{"formula": "lanthanum yttrium silver arsenide LaYAg2As4", "sg": "No. 99", "xc": "r2SCAN", "Re(ε) at 633 nm": 6.2, "ε_2 at 633 nm": 12}
{"formula": "Sr2Cu4Al5 intermetallic", "sg": "No. 69", "xc": "r2SCAN", "Re(ε) at 633 nm": -6.5, "ε_2 at 633 nm": 20}
{"formula": "La2AgZn16 intermetallic", "sg": "No. 160", "xc": "r2SCAN", "Re(ε) at 633 nm": -5.7, "ε_2 at 633 nm": 31}
{"formula": "CuCoPdS4", "sg": "Imma", "xc": "r2SCAN", "Re(ε) at 633 nm": 8.8, "ε_2 at 633 nm": 18}
{"formula": "LaMg2Au4Al", "sg": "R-3m", "xc": "r2SCAN", "Re(ε) at 633 nm": -11, "ε_2 at 633 nm": 19}
{"formula": "CoRuIr intermetallic", "sg": "No. 44", "xc": "r2SCAN", "Re(ε) at 633 nm": -17, "ε_2 at 633 nm": 47}
{"formula": "calcium silver silicide Ca2AgSi3", "sg": "No. 70", "xc": "r2SCAN", "Re(ε) at 633 nm": 14, "ε_2 at 633 nm": 11}
{"formula": "CaY3Cu4", "sg": "R-3m", "xc": "r2SCAN", "Re(ε) at 633 nm": -3.1, "ε_2 at 633 nm": 4.4}
{"formula": "MgIn4Ga4 intermetallic", "sg": "No. 139", "xc": "r2SCAN", "Re(ε) at 633 nm": -48, "ε_2 at 633 nm": 19}
{"formula": "RhPdZnGa intermetallic", "sg": "No. 216", "xc": "r2SCAN", "Re(ε) at 633 nm": -1.5, "ε_2 at 633 nm": 14}
{"formula": "ScPdAuSn intermetallic", "sg": "No. 216", "xc": "r2SCAN", "Re(ε) at 633 nm": -8.2, "ε_2 at 633 nm": 13}
{"formula": "Ca2Rh3PdAs4", "sg": "P-4m2", "xc": "r2SCAN", "Re(ε) at 633 nm": -4.9, "ε_2 at 633 nm": 8.7}
{"formula": "Sc5Ir4Ag intermetallic", "sg": "No. 123", "xc": "r2SCAN", "Re(ε) at 633 nm": -8.8, "ε_2 at 633 nm": 12}
{"formula": "zinc rhodium oxide ZnRh3O6", "sg": "No. 65", "xc": "r2SCAN", "Re(ε) at 633 nm": 3.1, "ε_2 at 633 nm": 2.9}
{"formula": "BaZn3 intermetallic", "sg": "No. 59", "xc": "r2SCAN", "Re(ε) at 633 nm": -5.4, "ε_2 at 633 nm": 11}
{"formula": "Y5PdZn4 intermetallic", "sg": "No. 123", "xc": "r2SCAN", "Re(ε) at 633 nm": -0.65, "ε_2 at 633 nm": 14}